gas-phase protolysis Al(N(CH3)2)3 + HI → Al(N(CH3)2)2I + HN(CH3)2 by r2SCAN-D4//ωB97X-D3(BJ) → 298 K reaction enthalpy -68.1 kJ mol⁻¹
gas-phase reaction Si(OCH3)3(CH2CH2CH3) + SiH3NHSiH3 → Si(OCH3)2(N(SiH3)2)(CH2CH2CH3) + CH3OH, second reactant: a molecular model of an imide bridge; surface modeled: silicon nitride by ωB97M-V//ωB97X-D3(BJ) (remark: not checked against measurements) → 298 K reaction enthalpy 21.7 kJ mol⁻¹, ΔG of reaction at 100 °C and 1 bar 32.3 kJ mol⁻¹, ΔG of reaction at 200 °C and 1 bar 34.8 kJ mol⁻¹, ΔG of reaction at 300 °C and 1 bar 37.2 kJ mol⁻¹, ΔG of reaction at 400 °C and 1 bar 39.6 kJ mol⁻¹
gas-phase reaction InMe2(NiPr2) → InHMe2 + iPrN=CMe2 by ωB97M-V//PBE0-D3(BJ) (remark: not checked against measurements) → ΔH_298K for the reaction 84.4 kJ mol⁻¹, ΔG_r at 298 K and 1 bar 27 kJ mol⁻¹, ΔG_r at 500 K and 1 bar -13 kJ mol⁻¹, ΔG_r at 700 K and 1 bar -53 kJ mol⁻¹
gas-phase reaction ZnMe(NEt2) → ZnMe(NHEt) + C2H4 by CCSD(T)//PBE0-D3(BJ) (remark: not checked against measurements) → ΔH_298K for the reaction 81.7 kJ mol⁻¹
gas-phase reaction Al(CH3CH(CH2)CH3)2(MeCp) → Al(CH3CH(CH2)CH3)(MeCp)(CH3) + CH3CHCH2 by PBE0-D3(BJ) (remark: not checked against measurements) → ΔH_298K of reaction 91.7 kJ mol⁻¹, reaction entropy ΔS at T = 298 K and p = 1 bar 192 J/(mol K)
gas-phase reaction RhF3 → RhF2 + F by CCSD(T)//PBE0-D3(BJ) (remark: not checked against measurements; the program warned about an electronic state) → ΔH_298K of reaction 207.6 kJ mol⁻¹
the gas-phase reaction RuCl4 → RuCl3 + Cl by ωB97M(2)//PBE0-D3(BJ) (remark: not checked against measurements; a ground state's spin is unsure) → ΔH_298K of reaction 256.6 kJ mol⁻¹
gas-phase reaction CHCCHCHCHO → CHCHCCH + HCO by r2SCAN-D4//PBE0-D3(BJ) (remark: not checked against measurements) → ΔH_298K of reaction 398.1 kJ mol⁻¹
the gas-phase reaction Al(dmap)Cl2 → AlCl2 + dmap, dmap: 1-dimethylamino-2-propoxide by ωB97M-V//PBE0-D3(BJ) in PySCF (remark: not checked against measurements) → ΔH_298K of reaction 608.2 kJ mol⁻¹
the gas-phase reaction CH3C(O)CHO → CH3CO + HCO by RPBE//PBE0-D3(BJ) (remark: not checked against measurements) → ΔH_298K of reaction 257.2 kJ mol⁻¹
the gas-phase reaction Ru(Me-amd)2(CO)2 + H2 → RuH(Me-amd)(CO)2 + HMe-amd, Me-amd: N,N'-dimethylacetamidinato by r2SCAN-D4//PBE0-D3(BJ) (remark: not checked against measurements) → ΔH_298K for the reaction 59.2 kJ mol⁻¹
gas-phase reaction Mo((CH3)3CN)2Cl2 → Mo((CH3)3CN)Cl2 + (CH3)3CN by optB88-vdW//PBE0-D3(BJ) (remark: not checked against measurements; a species has a lower, rearranged form) → ΔH_298K of reaction 474.4 kJ mol⁻¹